Calculated properties

Q: What does HSE06 give for Br$_5$MoORb$_2$ (space group No. 107)?
A: The calculated bandgap is 2.54 eV.

Q: What does r²SCAN+rVV10 give for K2TiP2 (space group Ibam)?
A: The calculated bandgap is 0.66 eV.